An O atom (neighbours Ga at 1.76 Å (which has 4 O), Ga at 1.78 Å (4 O)) in amorphous Ga₂O₃ (defect-free, melt-quenched sample 5) was studied in r²SCAN (remark: not checked against measurements; a learned potential made the glass), where its O 1s binding energy shift in the initial-state approximation, relative to the O mean in the pristine film equals -1.08 eV. An O atom (bonded to 2 In and 2 Zn; 2.80 Å from the defect) at an O vacancy holding one H (charge -1; as H on metal; the missing O was bonded to 3 In and 1 Zn; nearest metals In at 2.1 Å, Zn at 2.3 Å, In at 2.4 Å, In at 2.4 Å and In at 3.1 Å) in amorphous InGaZnO_x (In/Ga/Zn molar ratio 1/3/6) was studied in r²SCAN (remark: not checked against measurements; a learned potential made the glass; it may ionize in a larger cell; metals trap two of the electrons, and in HSE06 such forms are almost never as stable as charge +1; without the cell's charged background, about 0.2 eV higher per unit of positive charge; with the core hole its sign may differ), where its O 1s binding energy shift in the initial-state approximation, relative to the O mean in the pristine film equals -0.42 eV and its initial-state chemical shift of the O 1s XPS binding energy from the same atom's defect-free value equals 0.11 eV. An O atom (bonded to 2 Ga; to 3 Ga without the defect; 3.48 Å from the defect) at interstitial H (charge -1; as a hydroxyl; nearest metals Zn at 2.3 Å, Ga at 2.3 Å, Ga at 2.4 Å, Ga at 2.7 Å and Ga at 3.0 Å) in amorphous Ga-Zn oxide (Ga:Zn = 5:1) was studied in r²SCAN (remark: not checked against measurements; a learned potential made the glass; metals trap two of the electrons; includes a lasting rearrangement of the glass; without the cell's charged background, about 0.2 eV higher per unit of positive charge; with the core hole its sign may differ), where its O 1s binding energy shift in the initial-state approximation, relative to the O mean in the pristine film equals -1.03 eV and its initial-state chemical shift of the O 1s XPS binding energy from the same atom's defect-free value equals -0.69 eV. An O atom (bonded to 2 Ga and 2 Zn; to 1 Ga and 2 Zn without the defect; 2.67 Å from the defect) at interstitial H (charge -1; as a hydroxyl; nearest metals Zn at 2.3 Å, Zn at 2.4 Å, Zn at 2.6 Å, Zn at 2.7 Å and Ga at 3.0 Å) in a-GaZnO (Ga:Zn = 1:2) was studied in r²SCAN (remark: not checked against measurements; a learned potential made the glass; metals trap two of the electrons, and in HSE06 such forms are almost never as stable as charge +1; includes a lasting rearrangement of the glass; without the cell's charged background, about 0.2 eV higher per unit of positive charge; with the core hole its sign may differ), where its O 1s binding energy shift in the initial-state approximation, relative to the O mean in the pristine film equals 0.09 eV and its initial-state chemical shift of the O 1s XPS binding energy from the same atom's defect-free value equals 0.49 eV.